AlB₂N₃ in Imm2, -1% uniaxial strain parallel to [010] by optPBE-vdW → volume 7.4 Å³/atom